First-principles data

Task: estimate the r2SCAN+rVV10 result for Mg9FeO10(OH)2 (#156).
Answer: formation energy -2.56 eV/atom

Q: What does r2SCAN+rVV10 give for Bi2IrTe5 (#147)?
A: The formation energy is -0.21 eV/atom.

Task: estimate the r2SCAN+rVV10 result for ZnAu3GaSe4 (#4).
Answer: formation energy -0.34 eV/atom

Q: What does r2SCAN meta-GGA give for GeIrO3 (Pm)?
A: The formation energy is -1.27 eV/atom.

Task: estimate the r2SCAN+U result for CoGaO3 (R3c) (no spin).
Answer: formation energy -1.65 eV/atom

Task: estimate the OFR2 result for VMn (#221).
Answer: formation energy -0.33 eV/atom

Task: estimate the r2SCAN meta-GGA result for Ca2ZnZrS5 (#62) (NM calculation).
Answer: formation energy -1.86 eV/atom

Task: estimate the r2SCAN meta-GGA result for Y2BeAl2O7 (#113).
Answer: formation energy -3.44 eV/atom

Task: estimate the r2SCAN meta-GGA result for HfTaN3 (#63).
Answer: formation energy -1.52 eV/atom

Task: estimate the r2SCAN+rVV10 result for Ti3PtP2 (#44).
Answer: formation energy -1.09 eV/atom

Q: What does r2SCAN meta-GGA give for LiLuHfTaO5N (#4)?
A: The formation energy is -3.05 eV/atom.

Task: estimate the r2SCAN meta-GGA result for Ag2AlBO4 (#7).
Answer: formation energy -1.86 eV/atom

Task: estimate the r2SCAN meta-GGA result for PdAgGa2 (#12).
Answer: formation energy -0.32 eV/atom

Experimentally, FeO (wüstite, Fm-3m) has a formation enthalpy of -272 kJ/mol, or -1.41 eV/atom (298.15 K, actual composition about Fe0.95O).
Q: What does r2SCAN meta-GGA give for FeO (#12)?
A: The formation energy is -1.26 eV/atom.

Task: estimate the r2SCAN meta-GGA result for K2VO(SeO4)2 (#9).
Answer: formation energy -1.54 eV/atom

Task: estimate the r2SCAN meta-GGA result for SrRh2Se4 (#59).
Answer: formation energy -0.98 eV/atom

Q: What does r2SCAN+rVV10 give for K4Mo2O7(O2) (Cm)?
A: The formation energy is -2.10 eV/atom.

Q: What does r2SCAN meta-GGA give for Li2BiIO5 (#99)?
A: The formation energy is -1.10 eV/atom.

Task: estimate the r2SCAN meta-GGA result for HfTi2O6 (#14).
Answer: formation energy -3.46 eV/atom

Q: What does r2SCAN meta-GGA give for TiWC2 (#194)?
A: The formation energy is -0.48 eV/atom.

Task: estimate the HSE06 hybrid DFT result for CaCu3CoGe2TaO12 (#2).
Answer: formation energy -1.69 eV/atom

Task: estimate the r2SCAN meta-GGA result for Cu2Zn3O4 (#1).
Answer: formation energy -1.14 eV/atom

Q: What does HSE06 hybrid DFT give for MnTi2O6 (#60)?
A: The formation energy is -2.64 eV/atom.

Q: What does r2SCAN meta-GGA give for PtTi2O6 (#14)?
A: The formation energy is -2.42 eV/atom.